Relaxed structures from a DFT study of Ga on Zn's site next to N on O's site in ZnO (P63mc)

They can include metastable forms and reference structures, such as a clean host or a free molecule. Learned potentials proposed many of the starting structures, and made any amorphous part.

A periodic cell (GaNO149Zn149, charge +1, net moment 1 μB), relaxed in HSE06:
300
Lattice="16.2469 0 0 -8.1234 14.0702 0 0 0 15.663" pbc="T T T"
Zn -4.874 10.275 0.016
Zn -1.619 10.312 0
Zn 4.867 10.312 0
Zn 8.123 10.275 0.016
Ga -6.499 13.106 0.014
Zn -3.232 13.145 0.006
Zn 6.481 13.145 0.006
O -6.499 13.105 1.894
O 0.002 1.862 1.951
O 3.247 1.862 1.952
O 6.498 1.873 1.981
O 9.748 1.874 1.979
O 12.998 1.873 1.981
O -1.625 4.685 1.978
O 1.624 4.681 1.976
O 4.874 4.685 1.978
O 8.123 4.689 1.978
O 11.372 4.689 1.978
O -3.25 7.503 1.979
O 0 7.501 1.978
O 3.249 7.501 1.978
O 6.499 7.504 1.979
O 9.748 7.503 1.982
O -4.878 10.314 1.989
O -1.628 10.317 1.983
O 1.624 10.317 1.979
O 4.877 10.317 1.983
O 8.126 10.314 1.989
O -3.26 13.129 1.98
O -0.004 13.129 1.976
O 3.253 13.129 1.976
O 6.508 13.129 1.98
Zn 4.879 0.94 2.608
Zn 8.126 0.935 2.606
Zn 11.37 0.935 2.606
Zn 14.616 0.94 2.608
Zn 1.624 0.954 2.604
Zn -0.002 3.748 2.596
Zn 3.251 3.748 2.596
Zn 6.501 3.752 2.606
Zn 9.748 3.75 2.604
Zn 12.994 3.752 2.606
Zn -1.624 6.563 2.604
Zn 1.624 6.562 2.602
Zn 4.872 6.563 2.604
Zn 8.122 6.562 2.608
Zn 11.374 6.562 2.608
Zn -3.243 9.371 2.617
Zn 0.001 9.377 2.606
Zn 3.247 9.377 2.606
Zn 6.491 9.371 2.617
Zn 9.748 9.365 2.626
Zn -4.849 12.171 2.629
Zn -1.62 12.191 2.611
Zn 1.624 12.193 2.603
Zn 4.868 12.191 2.611
Zn 8.097 12.171 2.629
O 1.624 0.923 4.572
O 4.868 0.935 4.589
O 8.121 0.936 4.59
O 11.374 0.936 4.59
O 14.628 0.935 4.589
O 0.001 3.741 4.582
O 3.247 3.741 4.582
O 6.497 3.75 4.59
O 12.998 3.75 4.59
O 9.748 3.751 4.589
O -1.626 6.564 4.589
O 1.624 6.562 4.587
O 4.874 6.564 4.589
O 8.123 6.567 4.592
O 11.372 6.567 4.592
O -3.253 9.383 4.598
O -0.002 9.38 4.59
O 3.25 9.38 4.59
O 6.502 9.383 4.598
O 9.748 9.383 4.604
O -4.884 12.198 4.593
O -1.631 12.195 4.593
O 1.624 12.194 4.588
O 4.88 12.195 4.593
O 8.132 12.198 4.593
Zn 0.001 1.873 5.222
Zn 3.247 1.873 5.222
Zn 6.498 1.875 5.215
Zn 9.748 1.875 5.213
Zn 12.997 1.875 5.215
Zn -1.623 4.687 5.21
Zn 1.624 4.687 5.208
Zn 4.871 4.688 5.21
Zn 8.123 4.689 5.214
Zn 11.372 4.689 5.214
Zn -3.249 7.502 5.218
Zn 0 7.503 5.213
Zn 3.248 7.503 5.213
Zn 6.497 7.502 5.218
Zn 9.748 7.5 5.223
Zn -4.874 10.316 5.233
Zn -1.623 10.317 5.221
Zn 1.624 10.318 5.214
Zn 4.872 10.317 5.221
Zn 8.123 10.316 5.233
Zn -6.499 13.133 5.247
Zn -3.249 13.133 5.227
Zn 0 13.13 5.216
Zn 3.248 13.13 5.216
Zn 6.498 13.133 5.227
O 0.004 1.873 7.208
O 3.244 1.873 7.208
O 6.495 1.875 7.201
O 9.748 1.876 7.198
O 13 1.875 7.201
O -1.624 4.69 7.197
O 1.624 4.689 7.195
O 4.872 4.69 7.197
O 8.123 4.692 7.199
O 11.372 4.692 7.199
O -3.251 7.507 7.204
O -0.001 7.505 7.198
O 3.249 7.505 7.198
O 6.499 7.507 7.204
O 9.748 7.509 7.208
O -4.876 10.326 7.216
O -1.627 10.32 7.206
O 1.624 10.319 7.2
O 4.875 10.32 7.206
O 8.124 10.326 7.216
O -6.499 13.137 7.226
O -3.255 13.132 7.211
O -0.002 13.131 7.202
O 3.251 13.131 7.202
O 6.504 13.132 7.211
Zn 1.624 0.944 7.849
Zn 4.876 0.939 7.829
Zn 8.124 0.938 7.821
Zn 11.371 0.938 7.821
Zn 14.619 0.939 7.829
Zn -0.001 3.757 7.821
Zn 3.249 3.757 7.821
Zn 6.499 3.754 7.82
Zn 9.748 3.753 7.821
Zn 12.996 3.754 7.819
Zn -1.625 6.567 7.821
Zn 1.624 6.567 7.82
Zn 4.873 6.567 7.821
Zn 8.122 6.566 7.825
Zn 11.373 6.566 7.825
Zn -3.249 9.38 7.831
Zn 0.001 9.38 7.823
Zn 3.248 9.38 7.823
Zn 6.497 9.38 7.831
Zn 9.748 9.38 7.837
Zn -4.873 12.195 7.849
Zn -1.624 12.194 7.83
Zn 1.624 12.194 7.824
Zn 4.872 12.194 7.83
Zn 8.121 12.195 7.849
O 1.624 0.946 9.848
O 4.875 0.939 9.821
O 8.124 0.938 9.808
O 11.371 0.938 9.808
O 14.62 0.939 9.821
O -0.002 3.758 9.811
O 3.25 3.759 9.811
O 6.499 3.755 9.807
O 9.748 3.753 9.808
O 12.996 3.755 9.807
O -1.626 6.571 9.808
O 1.624 6.569 9.807
O 4.874 6.571 9.808
O 8.123 6.569 9.812
O 11.372 6.569 9.812
O -3.253 9.386 9.82
O -0.001 9.383 9.811
O 3.249 9.383 9.811
O 6.502 9.386 9.82
O 9.748 9.386 9.827
O -4.881 12.202 9.844
O -1.628 12.197 9.819
O 1.624 12.195 9.811
O 4.876 12.197 9.819
O 8.129 12.202 9.844
Zn -0.016 1.893 10.428
Zn 3.265 1.893 10.427
Zn 6.508 1.882 10.429
Zn 9.748 1.879 10.43
Zn 12.987 1.882 10.429
Zn -1.631 4.698 10.43
Zn 1.624 4.699 10.431
Zn 4.88 4.698 10.43
Zn 8.125 4.692 10.431
Zn 11.37 4.692 10.431
Zn -3.25 7.505 10.433
Zn 0 7.507 10.431
Zn 3.249 7.507 10.431
Zn 6.499 7.505 10.433
Zn 9.748 7.501 10.435
Zn -4.873 10.316 10.446
Zn -1.622 10.318 10.435
Zn 1.624 10.319 10.433
Zn 4.87 10.318 10.435
Zn 8.122 10.316 10.447
Zn -6.499 13.139 10.45
Zn -3.243 13.135 10.445
Zn 0.002 13.134 10.434
Zn 3.246 13.134 10.434
Zn 6.491 13.135 10.445
O -0.01 1.889 12.435
O 3.258 1.889 12.435
O 6.504 1.881 12.416
O 9.748 1.879 12.417
O 12.991 1.881 12.416
O -1.632 4.697 12.417
O 1.624 4.692 12.42
O 4.88 4.697 12.417
O 8.125 4.694 12.418
O 11.37 4.694 12.418
O -3.254 7.51 12.422
O -0.002 7.505 12.419
O 3.25 7.505 12.419
O 6.502 7.51 12.422
O 9.748 7.508 12.423
O -4.879 10.333 12.445
O -1.626 10.32 12.424
O 1.624 10.319 12.421
O 4.874 10.32 12.424
O 8.127 10.333 12.445
O -3.257 13.132 12.443
O -0.002 13.133 12.423
O 3.25 13.133 12.423
O 6.505 13.132 12.443
O -6.499 13.17 12.485
Zn 4.896 0.944 13.045
Zn 8.128 0.94 13.043
Zn 11.367 0.94 13.043
Zn 14.599 0.944 13.044
Zn 1.624 0.993 12.952
Zn -0.009 3.782 13.047
Zn 3.257 3.782 13.047
Zn 6.504 3.758 13.043
Zn 9.748 3.754 13.043
Zn 12.991 3.758 13.043
Zn -1.628 6.573 13.043
Zn 1.624 6.573 13.043
Zn 4.876 6.573 13.043
Zn 8.123 6.566 13.044
Zn 11.372 6.566 13.044
Zn -3.245 9.379 13.044
Zn 0.002 9.38 13.044
Zn 3.246 9.38 13.044
Zn 6.493 9.379 13.044
Zn 9.748 9.372 13.049
Zn -4.867 12.196 13.043
Zn -1.616 12.191 13.046
Zn 1.624 12.194 13.043
Zn 4.864 12.191 13.046
Zn 8.115 12.196 13.043
O 4.904 0.932 15.028
O 8.128 0.932 15.029
O 11.367 0.932 15.029
O 14.591 0.932 15.028
O -0.008 3.752 15.031
O 3.256 3.752 15.031
O 6.501 3.754 15.029
O 9.748 3.752 15.03
O 12.994 3.754 15.029
O -1.626 6.569 15.03
O 1.624 6.56 15.03
O 4.875 6.57 15.03
O 8.121 6.569 15.031
O 11.374 6.569 15.031
O -3.254 9.39 15.034
O -0.002 9.379 15.031
O 3.25 9.379 15.031
O 6.503 9.39 15.034
O 9.748 9.377 15.038
O -1.643 12.19 15.035
O 1.624 12.191 15.031
O 4.891 12.19 15.035
N 1.624 0.855 15.125
O -4.959 12.214 15.084
O 8.207 12.214 15.084
Zn -0.031 1.873 15.62
Zn 3.279 1.873 15.621
Zn 6.52 1.884 15.66
Zn 9.748 1.876 15.656
Zn 12.975 1.884 15.66
Zn -1.633 4.696 15.657
Zn 1.624 4.686 15.656
Zn 4.881 4.696 15.657
Zn 8.126 4.691 15.656
Zn 11.37 4.691 15.656
Zn -3.248 7.502 15.657
Zn 0.002 7.502 15.656
Zn 3.247 7.502 15.656
Zn 6.496 7.502 15.657
Zn 9.748 7.489 15.661
Zn 1.624 10.315 15.657
Zn -0.001 13.129 15.654
Zn 3.249 13.129 15.654

A periodic cell (GaNO149Zn149), relaxed in HSE06:
300
Lattice="16.2469 0 0 -8.1234 14.0702 0 0 0 15.663" pbc="T T T"
Zn -0.023 1.881 0.007
Zn 12.989 1.881 -0.001
Zn 1.624 4.692 0
Zn 4.872 10.317 0
Zn 6.483 13.149 0.007
O -6.527 13.149 1.89
O -0.007 1.878 1.986
O 3.244 1.873 1.976
O 6.504 1.884 1.984
O 9.751 1.877 1.983
O 12.996 1.877 1.984
O -1.624 4.687 1.982
O 1.623 4.689 1.985
O 4.871 4.69 1.979
O 8.123 4.69 1.983
O 11.373 4.688 1.983
O -3.248 7.496 1.983
O 0.001 7.502 1.982
O 3.249 7.504 1.983
O 6.497 7.507 1.979
O 9.744 7.496 1.984
O -4.879 10.3 2.002
O -1.623 10.317 1.98
O 1.627 10.318 1.982
O 4.874 10.32 1.985
O 8.124 10.325 1.976
O -3.236 13.146 2.002
O 0.008 13.135 1.983
O 3.253 13.133 1.982
O 6.494 13.137 1.986
Zn 4.882 0.943 2.604
Zn 8.125 0.939 2.606
Zn 11.37 0.938 2.61
Zn 14.614 0.943 2.618
Zn 1.621 0.957 2.607
Zn -0.002 3.758 2.613
Zn 3.25 3.753 2.605
Zn 6.499 3.756 2.607
Zn 9.747 3.753 2.607
Zn 12.996 3.754 2.61
Zn -1.624 6.565 2.606
Zn 1.625 6.567 2.609
Zn 4.874 6.566 2.605
Zn 8.12 6.564 2.607
Zn 11.373 6.565 2.606
Zn -3.248 9.376 2.599
Zn -0.001 9.381 2.602
Zn 3.248 9.38 2.609
Zn 6.498 9.38 2.605
Zn 9.748 9.371 2.604
Zn -4.856 12.184 2.563
Zn -1.62 12.195 2.599
Zn 1.626 12.194 2.606
Zn 4.868 12.193 2.613
Zn 8.105 12.188 2.607
O 1.622 0.934 4.58
O 4.872 0.945 4.592
O 8.124 0.939 4.593
O 11.374 0.938 4.596
O 14.622 0.938 4.599
O 0.001 3.75 4.597
O 3.247 3.752 4.591
O 6.497 3.755 4.594
O 9.748 3.752 4.594
O 12.999 3.751 4.596
O -1.623 6.564 4.593
O 1.625 6.565 4.595
O 4.874 6.566 4.592
O 8.12 6.566 4.594
O 11.372 6.565 4.593
O -3.247 9.379 4.59
O 0.003 9.378 4.59
O 3.251 9.38 4.595
O 6.498 9.383 4.591
O 9.741 9.379 4.592
O -4.887 12.202 4.556
O -1.622 12.193 4.59
O 1.628 12.194 4.593
O 4.876 12.194 4.597
O 8.126 12.199 4.58
Zn 0 1.876 5.222
Zn 3.248 1.877 5.215
Zn 6.499 1.877 5.216
Zn 9.747 1.876 5.218
Zn 12.996 1.877 5.224
Zn -1.625 4.691 5.222
Zn 1.625 4.691 5.222
Zn 4.872 4.69 5.219
Zn 8.123 4.691 5.218
Zn 11.372 4.691 5.218
Zn -3.249 7.504 5.214
Zn 0 7.505 5.217
Zn 3.249 7.504 5.219
Zn 6.498 7.506 5.219
Zn 9.747 7.503 5.216
Zn -4.875 10.323 5.192
Zn -1.623 10.317 5.21
Zn 1.624 10.318 5.217
Zn 4.874 10.317 5.222
Zn 8.122 10.319 5.216
Zn -6.496 13.131 5.218
Zn -3.254 13.131 5.192
Zn 0 13.132 5.214
Zn 3.249 13.132 5.222
Zn 6.499 13.133 5.222
O -0.001 1.875 7.206
O 3.246 1.877 7.199
O 6.498 1.877 7.202
O 9.749 1.876 7.204
O 12.999 1.875 7.21
O -1.624 4.689 7.207
O 1.625 4.689 7.208
O 4.872 4.69 7.205
O 8.122 4.691 7.205
O 11.373 4.69 7.205
O -3.25 7.502 7.2
O 0 7.504 7.204
O 3.249 7.504 7.205
O 6.498 7.506 7.205
O 9.747 7.504 7.202
O -4.876 10.319 7.182
O -1.624 10.317 7.196
O 1.625 10.318 7.204
O 4.875 10.319 7.208
O 8.121 10.321 7.199
O -6.503 13.134 7.198
O -3.251 13.133 7.182
O 0.002 13.133 7.2
O 3.251 13.132 7.207
O 6.499 13.133 7.206
Zn 1.625 0.939 7.831
Zn 4.872 0.935 7.819
Zn 8.122 0.938 7.827
Zn 11.371 0.938 7.831
Zn 14.623 0.938 7.836
Zn 3.249 3.75 7.833
Zn 0 3.752 7.833
Zn 6.498 3.752 7.829
Zn 9.747 3.753 7.828
Zn 12.997 3.753 7.831
Zn -1.626 6.568 7.829
Zn 1.624 6.567 7.83
Zn 4.874 6.566 7.83
Zn 8.123 6.567 7.829
Zn 11.373 6.567 7.827
Zn -3.252 9.382 7.815
Zn -0.002 9.381 7.828
Zn 3.248 9.38 7.83
Zn 6.501 9.381 7.833
Zn 9.75 9.383 7.819
Zn -4.871 12.193 7.81
Zn -1.628 12.195 7.815
Zn 1.623 12.194 7.829
Zn 4.874 12.194 7.833
Zn 8.123 12.193 7.831
O 1.625 0.942 9.814
O 4.871 0.94 9.805
O 8.122 0.937 9.812
O 11.372 0.938 9.817
O 14.624 0.937 9.824
O -0.001 3.75 9.821
O 3.249 3.749 9.82
O 6.498 3.752 9.815
O 9.748 3.752 9.814
O 12.997 3.753 9.817
O -1.625 6.567 9.815
O 1.624 6.566 9.816
O 4.874 6.566 9.817
O 8.123 6.567 9.815
O 11.373 6.567 9.812
O -3.248 9.381 9.799
O -0.001 9.381 9.813
O 3.249 9.381 9.816
O 6.501 9.382 9.82
O 9.745 9.382 9.805
O -4.874 12.194 9.789
O -1.624 12.193 9.799
O 1.624 12.194 9.815
O 4.876 12.196 9.821
O 8.12 12.192 9.814
Zn 0.003 1.875 10.446
Zn 3.252 1.872 10.446
Zn 6.495 1.873 10.436
Zn 9.745 1.876 10.438
Zn 12.996 1.877 10.439
Zn -1.626 4.693 10.44
Zn 1.625 4.691 10.44
Zn 4.875 4.69 10.44
Zn 8.123 4.691 10.439
Zn 11.371 4.693 10.438
Zn -3.251 7.51 10.437
Zn -0.002 7.506 10.439
Zn 3.249 7.504 10.44
Zn 6.5 7.504 10.441
Zn 9.749 7.509 10.436
Zn -4.872 10.323 10.428
Zn -1.629 10.321 10.436
Zn 1.622 10.318 10.439
Zn 4.874 10.318 10.44
Zn 8.129 10.318 10.446
Zn -6.491 13.128 10.424
Zn -3.252 13.128 10.428
Zn -0.006 13.13 10.437
Zn 3.247 13.132 10.44
Zn 6.501 13.13 10.446
O 0.006 1.873 12.44
O 3.243 1.869 12.44
O 6.496 1.875 12.421
O 9.747 1.877 12.424
O 12.997 1.876 12.426
O -1.624 4.69 12.427
O 1.626 4.69 12.428
O 4.872 4.689 12.428
O 8.122 4.691 12.425
O 11.372 4.691 12.424
O -3.25 7.506 12.422
O 0 7.505 12.426
O 3.249 7.504 12.427
O 6.498 7.507 12.428
O 9.747 7.507 12.421
O -4.873 10.317 12.398
O -1.628 10.32 12.422
O 1.624 10.318 12.426
O 4.874 10.317 12.428
O 8.126 10.327 12.44
O -6.508 13.138 12.398
O -3.247 13.132 12.398
O -0.002 13.132 12.422
O 3.25 13.131 12.427
O 6.504 13.128 12.44
Zn 1.627 0.92 13.035
Zn 8.12 0.936 13.046
Zn 11.37 0.939 13.048
Zn 14.618 0.94 13.047
Zn 3.249 3.75 13.049
Zn 6.499 3.748 13.049
Zn 0 3.756 13.048
Zn 9.747 3.753 13.048
Zn 12.995 3.755 13.048
Zn -1.628 6.571 13.048
Zn 1.623 6.568 13.049
Zn 4.874 6.566 13.05
Zn 8.127 6.568 13.049
Zn 11.373 6.57 13.046
Zn -0.007 9.384 13.049
Zn 3.246 9.38 13.049
Zn 6.501 9.381 13.049
Zn 1.619 12.195 13.049
Zn 4.871 12.192 13.048
Zn 8.14 12.201 13.035
Zn 4.879 0.919 13.053
Zn -3.259 9.389 13.052
Zn 9.767 9.386 13.053
Zn -4.871 12.193 13.111
Zn -1.637 12.199 13.052
O 8.13 0.941 15.033
O 11.375 0.936 15.035
O 14.616 0.941 15.036
O 4.89 0.955 15.035
O 0.005 3.74 15.038
O 3.238 3.734 15.039
O 6.498 3.757 15.034
O 9.749 3.752 15.035
O 13 3.751 15.035
O -1.622 6.561 15.035
O 1.624 6.564 15.037
O 4.873 6.567 15.037
O 8.119 6.564 15.034
O 11.374 6.559 15.033
O -3.253 9.37 15.036
O -0.003 9.382 15.036
O 3.251 9.381 15.037
O 6.509 9.399 15.039
O 9.741 9.358 15.035
O -1.617 12.203 15.036
O 1.63 12.195 15.035
O 4.887 12.195 15.038
O 1.597 0.852 15.078
N -4.936 12.23 15.065
O 8.184 12.261 15.078
Zn -4.876 10.372 15.643
Ga -6.452 13.105 15.644
Zn -3.297 13.108 15.643
Zn 3.268 1.861 15.656
Zn 6.507 1.878 15.659
Zn 9.749 1.877 15.659
Zn -1.624 4.69 15.659
Zn 4.871 4.686 15.655
Zn 8.123 4.691 15.658
Zn 11.373 4.689 15.659
Zn -3.252 7.505 15.657
Zn -0.003 7.508 15.658
Zn 3.248 7.505 15.66
Zn 6.501 7.509 15.655
Zn 9.751 7.496 15.659
Zn -1.638 10.326 15.652
Zn 1.62 10.319 15.658
Zn 8.146 10.31 15.656
Zn -0.002 13.134 15.657
Zn 3.25 13.131 15.659

A periodic cell (GaNO149Zn149, charge +1, net moment 1 μB), relaxed in DD-r2SCAN (23.1% exact exchange):
300
Lattice="16.1289 0 0 -8.0644 13.968 0 0 0 15.5288" pbc="T T T"
Zn 9.677 7.436 -0.001
Zn -4.837 10.2 0.016
Zn -1.606 10.236 0.001
Zn 4.83 10.236 0.001
Zn 8.062 10.2 0.016
Ga -6.452 13.006 0.017
Zn -3.211 13.047 0.006
Zn 6.435 13.047 0.006
O 0.002 1.847 1.937
O 3.222 1.847 1.937
O -6.452 13.008 1.883
O 6.45 1.859 1.967
O 9.677 1.86 1.964
O 12.903 1.859 1.967
O 1.612 4.646 1.963
O -1.613 4.651 1.964
O 4.838 4.651 1.965
O 8.064 4.655 1.963
O 11.29 4.655 1.963
O -3.227 7.449 1.965
O -0.001 7.446 1.964
O 3.225 7.446 1.964
O 6.451 7.449 1.965
O 9.677 7.448 1.968
O -4.843 10.239 1.975
O -1.617 10.242 1.969
O 1.612 10.241 1.964
O 4.842 10.242 1.969
O 8.068 10.239 1.975
O -3.238 13.033 1.966
O -0.005 13.034 1.962
O 3.229 13.034 1.962
O 6.463 13.033 1.966
Zn 1.612 0.945 2.584
Zn 4.842 0.933 2.587
Zn 8.066 0.928 2.584
Zn 11.287 0.928 2.584
Zn 14.511 0.933 2.587
Zn -0.002 3.718 2.575
Zn 3.227 3.718 2.575
Zn 6.454 3.724 2.584
Zn 9.677 3.723 2.582
Zn 12.9 3.724 2.584
Zn -1.613 6.515 2.583
Zn 1.612 6.513 2.58
Zn 4.837 6.515 2.583
Zn 8.063 6.514 2.586
Zn 11.291 6.514 2.586
Zn -3.22 9.303 2.596
Zn 0.001 9.308 2.584
Zn 3.223 9.308 2.584
Zn 6.445 9.303 2.596
Zn 9.677 9.297 2.605
Zn -4.816 12.083 2.611
Zn -1.61 12.103 2.589
Zn 1.612 12.104 2.58
Zn 4.835 12.103 2.589
Zn 8.04 12.083 2.611
O 1.612 0.916 4.538
O 0.001 3.712 4.546
O 3.223 3.712 4.546
O 1.612 6.514 4.55
O 4.831 0.927 4.554
O 8.062 0.928 4.553
O 11.292 0.928 4.553
O 14.522 0.927 4.554
O 6.45 3.722 4.553
O 9.677 3.724 4.551
O 12.904 3.722 4.553
O -1.614 6.516 4.552
O 4.838 6.516 4.552
O 8.064 6.52 4.555
O 11.289 6.52 4.555
O -3.231 9.315 4.562
O -0.002 9.312 4.553
O 3.227 9.312 4.553
O 6.455 9.315 4.562
O 9.677 9.315 4.569
O -4.85 12.109 4.56
O -1.621 12.106 4.557
O 1.612 12.105 4.551
O 4.845 12.106 4.557
O 8.074 12.109 4.56
Zn 0.002 1.858 5.181
Zn 3.222 1.858 5.181
Zn 6.45 1.861 5.17
Zn 9.677 1.861 5.168
Zn 12.903 1.861 5.17
Zn -1.611 4.653 5.166
Zn 1.612 4.652 5.164
Zn 4.835 4.653 5.166
Zn 8.064 4.655 5.169
Zn 11.289 4.655 5.169
Zn -3.225 7.447 5.174
Zn 0 7.448 5.168
Zn 3.224 7.448 5.168
Zn 6.45 7.447 5.174
Zn 9.677 7.446 5.179
Zn -4.839 10.241 5.191
Zn -1.612 10.242 5.177
Zn 1.612 10.242 5.169
Zn 4.836 10.242 5.177
Zn 8.064 10.241 5.191
Zn -6.452 13.038 5.21
Zn -3.226 13.037 5.185
Zn 0 13.034 5.172
Zn 3.225 13.034 5.172
Zn 6.451 13.037 5.185
O 6.448 1.861 7.142
O 9.677 1.862 7.138
O 12.906 1.861 7.142
O -1.612 4.656 7.137
O 1.612 4.654 7.136
O 4.836 4.656 7.137
O 8.064 4.657 7.139
O 11.289 4.657 7.139
O -0.001 7.45 7.139
O 3.225 7.45 7.139
O -3.227 7.453 7.144
O 6.452 7.453 7.144
O 9.677 7.454 7.149
O -1.615 10.245 7.147
O 1.612 10.244 7.14
O 4.84 10.245 7.147
O -0.003 13.035 7.142
O 3.227 13.035 7.142
O 0.005 1.858 7.152
O 3.22 1.858 7.152
O -4.841 10.251 7.16
O 8.066 10.251 7.16
O -6.452 13.042 7.174
O -3.232 13.036 7.154
O 6.457 13.036 7.154
Zn 1.612 0.937 7.79
Zn 4.84 0.932 7.765
Zn 8.065 0.931 7.754
Zn 11.288 0.931 7.754
Zn 14.513 0.932 7.765
Zn -0.001 3.73 7.755
Zn 3.225 3.73 7.755
Zn 6.452 3.726 7.752
Zn 9.677 3.725 7.754
Zn 12.902 3.726 7.752
Zn -1.613 6.519 7.754
Zn 1.612 6.519 7.753
Zn 4.838 6.519 7.754
Zn 8.063 6.518 7.759
Zn 11.29 6.518 7.759
Zn -3.225 9.312 7.765
Zn 0.001 9.312 7.756
Zn 3.224 9.312 7.756
Zn 6.45 9.312 7.765
Zn 9.677 9.311 7.773
Zn -4.838 12.106 7.787
Zn -1.612 12.106 7.764
Zn 1.612 12.105 7.757
Zn 4.836 12.106 7.764
Zn 8.062 12.106 7.787
O 4.84 0.931 9.741
O 8.065 0.93 9.726
O 11.288 0.93 9.726
O 14.513 0.931 9.741
O -0.002 3.732 9.73
O 3.227 3.732 9.73
O 6.452 3.728 9.724
O 9.677 3.726 9.726
O 12.902 3.728 9.724
O -1.615 6.524 9.726
O 1.612 6.521 9.725
O 4.839 6.524 9.726
O 8.064 6.521 9.73
O 11.289 6.521 9.73
O -3.23 9.318 9.739
O -0.001 9.314 9.728
O 3.225 9.314 9.728
O 6.454 9.318 9.739
O 9.677 9.317 9.747
O -1.616 12.108 9.738
O 1.612 12.106 9.729
O 4.841 12.108 9.738
O 1.612 0.94 9.774
O -4.845 12.113 9.766
O 8.07 12.113 9.766
Zn -0.019 1.881 10.34
Zn 3.243 1.88 10.341
Zn 6.461 1.869 10.34
Zn 9.677 1.865 10.341
Zn 12.892 1.869 10.34
Zn -1.62 4.665 10.34
Zn 1.612 4.665 10.342
Zn 4.845 4.665 10.34
Zn 8.066 4.657 10.342
Zn 11.288 4.657 10.342
Zn 9.677 7.446 10.346
Zn -3.227 7.45 10.344
Zn 0 7.452 10.342
Zn 3.225 7.452 10.342
Zn 6.451 7.45 10.344
Zn -1.61 10.243 10.346
Zn 1.612 10.244 10.344
Zn 4.834 10.243 10.346
Zn 0.003 13.039 10.345
Zn 3.222 13.039 10.345
Zn -4.838 10.24 10.36
Zn 8.062 10.24 10.36
Zn -6.452 13.042 10.368
Zn -3.218 13.04 10.359
Zn 6.443 13.04 10.358
O -0.013 1.877 12.332
O 3.237 1.877 12.332
O 6.458 1.868 12.312
O 9.677 1.865 12.313
O 12.895 1.868 12.312
O -1.622 4.663 12.313
O 1.612 4.658 12.316
O 4.846 4.663 12.313
O 8.066 4.659 12.314
O 11.287 4.659 12.314
O -3.231 7.456 12.318
O -0.002 7.45 12.315
O 3.226 7.45 12.315
O 6.455 7.456 12.318
O 9.677 7.453 12.32
O -1.614 10.244 12.32
O 1.612 10.244 12.316
O 4.838 10.244 12.32
O -4.843 10.257 12.342
O 8.068 10.257 12.342
O -3.233 13.037 12.341
O -0.002 13.038 12.319
O 3.226 13.038 12.319
O 6.457 13.037 12.341
O -6.452 13.075 12.386
Zn 1.612 0.989 12.833
Zn 4.862 0.938 12.933
Zn 8.07 0.933 12.932
Zn 11.284 0.933 12.932
Zn 14.491 0.938 12.933
Zn 6.457 3.73 12.932
Zn 9.677 3.726 12.932
Zn 12.896 3.73 12.932
Zn -0.01 3.757 12.935
Zn 3.234 3.757 12.935
Zn -1.616 6.526 12.931
Zn 1.612 6.525 12.932
Zn 4.841 6.526 12.931
Zn 8.064 6.517 12.932
Zn 11.289 6.517 12.932
Zn -3.221 9.311 12.933
Zn 0.002 9.311 12.932
Zn 3.223 9.311 12.932
Zn 6.445 9.311 12.933
Zn 9.677 9.303 12.939
Zn -4.831 12.106 12.934
Zn -1.604 12.102 12.934
Zn 1.612 12.105 12.932
Zn 4.828 12.102 12.934
Zn 8.055 12.106 12.934
O 4.87 0.923 14.902
O 8.069 0.924 14.903
O 11.284 0.924 14.903
O 14.484 0.923 14.902
O -0.009 3.727 14.904
O 3.233 3.727 14.905
O 6.453 3.726 14.903
O 9.677 3.724 14.904
O 12.9 3.726 14.903
O -1.615 6.522 14.903
O 1.612 6.512 14.903
O 4.839 6.522 14.903
O 8.062 6.521 14.905
O 11.291 6.521 14.905
O -3.229 9.321 14.907
O -0.001 9.31 14.904
O 3.225 9.31 14.904
O 6.454 9.321 14.907
O 9.677 9.309 14.913
O -1.631 12.1 14.909
O 1.612 12.102 14.904
O 4.855 12.1 14.909
N 1.612 0.848 15.001
O -4.923 12.123 14.959
O 8.147 12.123 14.959
Zn -0.036 1.864 15.487
Zn 3.26 1.864 15.487
Zn 6.474 1.87 15.527
Zn 9.677 1.862 15.522
Zn 12.88 1.87 15.527
Zn -1.622 4.663 15.524
Zn 1.612 4.652 15.523
Zn 4.847 4.663 15.524
Zn 8.066 4.657 15.522
Zn 11.287 4.657 15.522
Zn -3.224 7.448 15.524
Zn 0.002 7.447 15.522
Zn 3.223 7.447 15.522
Zn 6.449 7.448 15.524
Zn 1.612 10.239 15.523
Zn -0.001 13.032 15.52
Zn 3.226 13.032 15.52
